rev-vdW-DF2 run on CsBr2F (space group P4/mmm) finished: computed smallest direct band-gap energy Eg,dir = 1.71 eV
HSE06 run on VTcO6 (space group P1) finished: computed smallest direct band-gap energy Eg,dir = 1.98 eV
HSE06 run on RbWO3F (space group Cm) finished: computed smallest direct band-gap energy Eg,dir = 3.95 eV
HSE06 run on Li2TaSbO6 (space group P2/c) finished: computed smallest direct band-gap energy Eg,dir = 5.06 eV
HSE06 run on Tl2PdCl4 (space group P4/mmm) finished: computed smallest direct band-gap energy Eg,dir = 2.70 eV
r2SCAN run on LiY2AgO4 (space group C2) finished: computed smallest direct band-gap energy Eg,dir = 3.04 eV
HSE06 run on NO2Cl (space group Pmmn) finished: computed smallest direct band-gap energy Eg,dir = 4.73 eV
r2SCAN+rVV10 run on Li3BO3 (space group P6_3/m) finished: computed smallest direct band-gap energy Eg,dir = 4.58 eV